First-principles data

Q: What does r2SCAN+rVV10 give for SnSc₂Se₄ (space group R3̄m, no. 166) (remark: without LO-TO splitting)?
A: The highest optical phonon frequency at Γ is 280 cm-1.

Q: What does DFT (LDA) give for La₂AsS (space group P4/mmm, no. 123)?
A: The formation energy is -1.96 eV per atom.

Task: estimate the DFT-PBEsol result for HfZrCrN₃ (space group C2, no. 5).
Answer: magnetic moment per atom 0.37 μB/atom

Task: estimate the r2SCAN+SOC result for TaCuPtPd (space group I-4m2).
Answer: calculated band gap E_g 0.00 eV

Task: estimate the r2SCAN+SOC result for MgLaPt (space group P4/nmm).
Answer: atomic volume 23.6 Å³ per atom

Task: estimate the DFT-HSE06 result for ZrNi₄Au (space group F4̄3m, no. 216) (remark: without LO-TO splitting).
Answer: highest optical phonon frequency at Γ 365 cm-1

Task: estimate the DFT-PBEsol result for ordered Zn₀.₅Hg₀.₅S (space group I4̄2d, no. 122).
Answer: Debye temperature from elastic constants 234.6 K

Task: estimate the DFT-r2SCAN result for ZrPd₃Au₂ (space group Cmmm, no. 65) (biaxially strained by +2% in the (001) plane) (remark: without LO-TO splitting).
Answer: highest optical phonon frequency at Γ 189 cm-1

Q: What does r2SCAN+SOC give for PbSnZn₂Te₄ (space group C2/m, no. 12) (remark: doubtful: it includes the strain energy of another functional's geometry)?
A: The formation energy is -0.25 eV per atom.

Q: What does r2SCAN+rVV10 give for NiRhAl₂ (space group I4̄m2, no. 119)?
A: The electronic density of states near the Fermi level (within about 0.2 eV) is 0.463 states/eV per atom and the Fermi-surface average of v_F is 4.869 10⁵ m/s.

Task: estimate the DFT-PBEsol result for KLiTe (space group P6̄m2, no. 187).
Answer: isotropic shear modulus μ (Hill approximation) 12.49 GPa, E_VRH 30.90 GPa, c11 48.04 GPa, c12 15.68 GPa and c13 6.41 GPa

Q: What does rVV10 give for Zr2GeAsTe2 (space group P-4m2) (remark: without LO-TO splitting)?
A: The highest optical phonon frequency at Γ is 219 cm-1.

Q: What does DFT-PBEsol give for CsRbCdCa₂O₄ (space group Cm, no. 8) (remark: doubtful)?
A: The orientationally averaged effective hole mass (harmonic average) is 2.222 m0.

Task: estimate the DFT-PBEsol result for HfGeO₄ (space group Pmmm, no. 47) (remark: without LO-TO splitting).
Answer: highest optical phonon frequency at Γ 877 cm-1

Q: What does DFT-PBEsol give for ordered Mg₀.₂Zn₀.₈ (space group I4/m, no. 87) (remark: without LO-TO splitting)?
A: The highest optical phonon frequency at Γ is 252 cm-1.

Q: What does DFT-HSE06 give for SrMgLa2 (space group Pmm2)?
A: The atomic volume is 38.1 Å³ per atom.